Calculated properties

- monoclinic Sn₂MoWO₁₀ [Pm]: r2SCAN (remark: doubtful: the cell and its end members may not have kept one structure) E_mix (ref. SnWO₅ and SnMoO₅, both Pmc21) 0.613 meV per atom